DFT results

- HfTiZrSn (space group P4mm): HSE06 mean atomic volume 20.9 Å3/atom